Calculated properties

At the optB88-vdW//r2SCAN+rVV10 level, the reaction O-[C4H12NSi]* + MoOCl4 → O-MoCl4(O[C4H12NSi])* at a full inhibitor layer of bis(dimethylamino)dimethylsilane (bound by SiMe2(NMe2)2 + H* → SiC4H12N* + C2H7N; 2.1 per nm²) on amorphous SiO2 with 4.1 OH per nm² (1.45 nm² cell) (remark: not checked against measurements; one patch of a glass that a learned potential made; the slab has a lower form) shows a transition-state energy (relative to the separated reactants) of 1.17 eV and a reaction energy (from the separated reactants to the adsorbed products) of -0.22 eV.
At the r2SCAN+rVV10 level, bis(ethylcyclopentadienyl)ruthenium adsorbed on chlorinated monoclinic HfO2(-111), with 2.3 terminal Cl and 6.9 bridging Cl per nm² (1.31 nm² cell) (remark: includes the strain of a crowded layer) shows a change in the cell's dipole moment on adsorption (positive if its positive end points outward) of 0.09 e Å, a zero-point correction to the adsorption energy of 0.01 eV and a harmonic entropy of adsorption (250 °C, 1 bar) of -182 J/(mol K).
According to PBEsol, tetragonal (P42/nmc) ZrO2 with La on 12.5% of the cation sites and compensating vacancies on 3.12% of the O sites, with the dopants clustered on neighbouring sites (Zr<sub>28</sub>La<sub>4</sub>O<sub>62</sub> supercell, cell shape and volume relaxed to zero stress) (remark: not checked against measurements; the tetragonal cell is distorted, and is tetragonal only on average) has a shortest edge of the pseudocubic cell of 5.150 Å, a middle edge of the pseudocubic cell of 5.160 Å and a longest edge of the pseudocubic cell of 5.223 Å.
At the r2SCAN+rVV10 level, a shorted metal-ferroelectric-metal structure of Pca2_1 Hf<sub>0.5</sub>Zr<sub>0.5</sub>O<sub>2</sub>(001) with W(111) as top and bottom electrodes (t<sub>FE</sub> = 8 cation layers, cation-ordered, W (bcc) strained to the FE, abrupt interfaces, single domain, P referenced to Fm-3m fluorite) (remark: the same calculation in HSE06 missed its lab check; the electrode is strained by up to 6.7%) shows an electron barrier (interface that the polarization points away from) of 1.57 eV, an electron barrier (interface that the polarization points toward) of 2.18 eV, a hole barrier (interface that the polarization points away from) of 3.06 eV and a hole barrier (interface that the polarization points toward) of 2.45 eV.
According to ωB97M-V/SMD//B3LYP-D4, the transition state in the aqueous cleavage of the Si-C bond of Si(CH3)3-CH3 (a cluster model of a low-k organosilicate) by OH⁻ (3 further explicit waters, etchant at 1 mol/L, direct path with no adduct; at this point: Si-O forms, Si-C breaks and 2 H transfers) has a Si-C Wiberg bond order (bond to the leaving group) of 0.23, an intrinsic atomic orbital charge on the central Si of 1.49 e, an intrinsic atomic orbital charge on the leaving C of -1.02 e and a Si-O Wiberg bond order (forming bond) of 0.56.
According to r2SCAN, an In atom (bonded to 5 O at 2.06 to 2.17 Å) in amorphous-phase InGaZnO<sub>4</sub> (defect-free quenched configuration #4) (remark: such values missed their lab check, which had only other elements; a learned potential made the glass) has a quadrupole coupling C_Q of ¹¹⁵In of -126 MHz and a field-gradient asymmetry η of 0.35.
According to HSE06, an O atom (bonded to 1 Si at 1.59 Å and 1 Al at 1.71 Å with an angle of 114°; 2.2 Å into the amorphous SiO2 from the SiO2/Al2O3 interface nearest the channel's lower face) in a stack of Al2O3/SiO2 on Si(001) (remark: one small model of the interface) has an intrinsic-atomic-orbital (IAO) charge of O (ground state) of -0.94 e.
According to transition-state theory on r2SCAN+rVV10, the reaction C5H14NSi* + H2 → SiMe3(NMe2) + H* at a full inhibitor layer of (dimethylamino)trimethylsilane (bound by SiMe3(NMe2) → SiC5H14N* + ½ H2; 1.9 per nm²) on bare ruthenium(0001) (10 Pa gas pressure, 1.57 nm² cell) (remark: this method missed its lab check on layers' densities and losses; a barrierless path may exist) has a log10 of the reverse rate constant in s⁻¹ (250 °C) of 8.7 and a log10 of the reaction probability per collision (250 °C) of -2.3.
At the r2SCAN+rVV10 level, a single Ir adatom on Ir(111) with Cu in a quarter of its top layer (remark: not checked against measurements; the added element's arrangement is assumed) shows a hopping diffusion barrier in the easiest direction of 0.901 eV and a barrier for exchange with a surface atom of 1.345 eV.
According to LDA, Mg/F co-substituted rutile TiO<sub>2</sub> (1 Ti-site Mg and 2 O-site F per 16 f.u.) (lowest arrangement found, stress-free, space group C2/m, the ideal rutile cell's axes a ≤ b, single domain at 0 K and fixed strain) (remark: the same calculation in r2SCAN+rVV10 missed its lab check; functionals disagree over twofold along one direction; functionals disagree on whether it's polar; the soft mode is very sensitive to the pseudopotentials; undoped rutile TiO2 comes out much too soft) has a mean static permittivity of 190, a static permittivity along a of 139, a static permittivity along b of 139 and a static permittivity along c of 292.
At the PBEsol ΔSCF on r2SCAN+rVV10 geometries level, a Br atom (bonded to Hf; one of 4 alike) of intact adsorbed HfBr4 on Si(100)-(2×1), with one OH and one H on each dimer, and every OH on the same side of the row (coverage 0.85 per nm²) (remark: its lab check passed, but had no case like this) shows a core-level Br 3d5/2 binding energy (from the vacuum level of the adsorbate-free surface, calibrated to one measured line) of 74.04 eV.
At the rev-vdW-DF2 level, CH<sub>3</sub>C(C)NCCH* dissociation into CH<sub>3</sub>C(C)NC* and CH* on the Co/Si-terminated CoSi(100) surface shows a C-C distance in the transition state (breaking bond) of 1.98 Å, a magnitude of the transition state's imaginary frequency (rigid slab) of 457 cm-1, a net Bader charge on the adsorbate in the transition state of -2.82 e and a zero-point correction to the forward barrier of -0.07 eV.
At the HSE06 on r2SCAN+rVV10 geometries level, AlN (wurtzite), In content 8.33% of cation sites ((0001) film, -1% biaxial strain, one Al<sub>44</sub>In<sub>4</sub>N<sub>48</sub> SQS) (remark: this method missed its lab check) shows a calculated band gap (counting any defect levels) of 4.94 eV.
At the harmonic transition-state theory on rev-vdW-DF2 level, the reaction Ti(NH)Br3* → Ti(HBr)NBr2* on N/Ti-terminated TiN(100) (remark: this method missed its lab check on barriers; a bond is so stretched that an adsorbate may be little more than its pieces) shows a log10 of the backward rate constant in s⁻¹ (300 °C) of 11.1.
At the r2SCAN-D4//ωB97X-D3(BJ) level, the gas-phase dissociative electron attachment e⁻ + WO(OMe)2 → W(OMe)2 + O⁻ (remark: not checked against measurements; a ground state's spin is unsure) shows a thermochemical threshold energy at 0 K of 6.33 eV.
At the transition-state theory on ωB97M-V//r2SCAN+rVV10 level, the reaction N-H* + Hf(OtBu)4 → N-Hf(OtBu)3* + tBuOH (Hf(OtBu)4 = tetrakis(tert-butoxo)hafnium) on AlN(0001) with 0.75 ML NH<sub>2</sub> + 0.25 ML NH<sub>3</sub> on the surface Al atoms (10 Pa gas pressure, 1.00 nm² cell) (remark: r2SCAN+rVV10 missed its lab check on sticking probabilities; crowded by its periodic images; the polar slab has an unscreened field) shows a log10 of the net rate per site in s⁻¹, ignoring competing reactions (150 °C) of -4.7, a log10 of the net rate per site in s⁻¹, ignoring competing reactions (250 °C) of -5.2, a log10 of the net rate per site in s⁻¹, ignoring competing reactions (350 °C) of -5.6 and a log10 of the net rate per site in s⁻¹, ignoring competing reactions (450 °C) of -5.8.
According to r2SCAN+rVV10//rev-vdW-DF2, the decomposition of surface-bound HCOOH to surface-bound COOH and H on Mo(110) with 8.9 coadsorbed Cl atoms per nm² (in-plane cell area 1.12 nm²) (remark: the same calculation in rev-vdW-DF2 missed its lab check on clean surfaces' barriers; the layer rearranges into a higher form than its reference, and a lower one may exist) has an activation barrier from the adsorbed reactant of 1.03 eV, a reverse activation barrier from the separately adsorbed products of 1.20 eV and an energy of the transition state relative to the gas-phase reactant of 0.74 eV.
At the ωB97M-V//ωB97X-D3(BJ) level, gaseous BiI2 (name: bismuth diiodide) shows a change in the cation's energy on relaxing from the neutral's geometry of -0.01 eV and a change in the anion's energy on relaxing from the neutral's geometry of -0.36 eV.
At the r2SCAN ΔSCF on r2SCAN+rVV10 geometries level, a surface O atom (bonded to Al, and to N of the adsorbate; 0.6 Å below the adsorbate-free surface's top heavy atom) beside reacted NH (turned into NH2 (with H from the slab, on O)) on amorphous Al<sub>2</sub>O<sub>3</sub> with 7.2 OH groups/nm² (at a coverage of 0.90/nm²) (remark: one small patch, and a learned potential made the glass; the surface is metastable, as it has a lower form; other products may be lower) shows a core-level O 1s binding energy (from the vacuum level of the adsorbate-free surface, calibrated to one measured line) of 536.88 eV, a core-level O 1s binding-energy shift (relative to the substrate's own line) of 0.85 eV, an initial-state part of the O 1s shift (relative to the substrate's own line) of 0.24 eV and a final-state (screening) part of the O 1s shift (relative to the substrate's own line) of 0.61 eV.
According to rev-vdW-DF2, TaN adsorbed on N-terminated ε-TaN(10-11) has a shortest bond from adsorbate Ta to surface N of 2.12 Å, a shortest bond from adsorbate Ta to surface Ta of 2.66 Å, a shortest bond from adsorbate N to surface Ta of 2.07 Å and a Ta-N bond length within the adsorbate of 1.90 Å.
At the r2SCAN + a Boltzmann size-effect model level, Ca1 Ni2 Si1 (P6<sub>3</sub>/mmc) (monocrystalline, zero surface specularity, mean over crystallographic orientations) (remark: not checked against measurements; its bulk resistivity comes from a calculation that missed its lab check) shows a thin-film resistivity at 295 K (5 nm thick) of 38.5 μΩ cm, a thin-film resistivity at 295 K (10 nm thick) of 28.8 μΩ cm, a thin-film resistivity at 295 K (20 nm thick) of 23.7 μΩ cm and a thin-film resistivity at 295 K (50 nm thick) of 20.7 μΩ cm.
According to harmonic transition-state theory on RPBE//rev-vdW-DF2, the reaction Al(CH3)(Cp)* → Al(CH3)* + (Cp)* on Al/Ni-terminated NiAl(110) (remark: the saddle is mainly another motion than the bond's breaking) has a log10 of the forward rate constant in s⁻¹ (200 °C) of 7.2, a log10 of the forward rate constant in s⁻¹ (300 °C) of 8.0, a log10 of the forward rate constant in s⁻¹ (400 °C) of 8.5 and a log10 of the backward rate constant in s⁻¹ (300 °C, per site at unit coverages) of 9.4.
According to HSE06, fluorine incorporated in place of oxygen in the amorphous In<sub>2</sub>O<sub>3</sub> network (site: O, original bonds: O–In 2.04 Å, O–In 2.05 Å, O–In 2.10 Å) (remark: a learned potential made the glass; not checked against measurements; one site in one model; may include the glass's own relaxation; the ion has left its site, so it's more like an interstitial near a neutral vacancy) has a transition level below conduction band (+1/-1) of -0.59 eV.
According to scalar-relativistic PBE0, the Mn + Sn system (two neutral atoms in free space) (different orbitals for different spins, lowest state found) (remark: unlike r2SCAN's) has a net number of unpaired spins (1 Å apart) of 3, a net number of unpaired spins (1.2 Å apart) of 1, a net number of unpaired spins (1.4 Å apart) of 5 and a net number of unpaired spins (1.6 Å apart) of 3.
According to r2SCAN, the B<sub>Ge</sub>–H<sub>i</sub> complex in zinc-blende SiGe (chemically ordered alloy, most stable configuration at every charge state) (remark: not checked against measurements) has a lowest principal value of the elastic dipole (positive if it expands the crystal) (charge 0) of -7.3 eV, a middle principal value of the elastic dipole (positive if it expands the crystal) (charge 0) of -7.3 eV and a highest principal value of the elastic dipole (positive if it expands the crystal) (charge 0) of -1.0 eV.
According to r2SCAN+rVV10, ZrO<sub>2</sub>:Ce (Pca2₁, Ce on 6.25% of cation sites) ((111)-oriented film at -1% epitaxial strain, biaxial, one Zr<sub>30</sub>Ce<sub>2</sub>O<sub>64</sub> special quasirandom structure, uniform switching through the t-phase) (remark: not checked against measurements) has a switching barrier of 35.4 meV per formula unit, an energy of the reversed state relative to the start, with the dopants left in place of 5.1 meV per formula unit, a spontaneous polarization (half the charge switched along c) of 53.1 μC/cm² and a spontaneous polarization (normal to the film) of 31.3 μC/cm².
At the r2SCAN with semicore states level, an In atom (bonded to 5 O at 2.07 to 2.19 Å) in amorphous indium gallium zinc oxide with an atomic ratio of In:Ga:Zn = 2:1:1 (defect-free quenched configuration #5) (remark: such values missed their lab check, which had only other elements; a learned potential made the glass; the sign means little, as η is near 1) shows a quadrupole coupling C_Q of ¹¹⁵In of -217 MHz.
According to ωB97X-D3(BJ), gaseous P(SiH3)3⁻ (doublet, anion of: tris(silyl)phosphine) (remark: the ion is at best metastable) has a zero-point energy of 2.038 eV.
At the one-shot HSE06 on r2SCAN+rVV10 orbitals and geometries level, a slab model of the orthorhombic Pca21 ZrO<sub>2</sub> (011) surface (free-standing, 7 cation layers) (polar axis [001], no adsorbates) (remark: not checked against measurements; includes the effect of the field from its faces' net charge; it may have no barrier to the lower form; only metastable) shows an excess energy per surface area (mean of both faces, relative to the crystal) of 1.596 J/m² and an energy relative to the bulk monoclinic (P21/c) phase of 600.8 meV per cation.
At the r2SCAN+rVV10 level, a single Ru adatom on free-standing pristine monolayer 1H-WSe<sub>2</sub> under 4% biaxial tensile strain (remark: this method missed its lab check) shows a binding energy (at its deepest site, against the free atom, positive if bound) of 3.14 eV, an energy relative to the free atom (at the transition state for passing through) of -2.08 eV, an energy relative to bulk Ru (at its deepest site) of 3.53 eV and an energy relative to bulk Ru (at the transition state for passing through) of 4.60 eV.
According to r2SCAN + T-matrix and Boltzmann transport, P on C's site in 3C-SiC (F-43m) (charge +1, no free-carrier scattering, 1e20 defects/cm³) (remark: this method missed its lab check on dopants that give free carriers; the defect's scattering is probably a little low; may not be converged in the phonon mesh) has a reduction of the lattice thermal conductivity at 300 K of 35 % and an added thermal resistivity at 300 K of 1.1 m K/kW.
At the HSE06 level, a trivalent carbon defect bonded to three silicon atoms near the interface of SiO<sub>2</sub> on the polar faces of 4H-SiC (d = 0.9 Å into 4H-SiC, interface 2: SiO<sub>2</sub>/C-face 4H-SiC(000-1)) (remark: one site in one model; shallow levels aren't counted) shows a stable charge with the Fermi level at the VBM of 4H-SiC of 0.00 e and a stable charge with the Fermi level at the CBM of 4H-SiC of -1 e.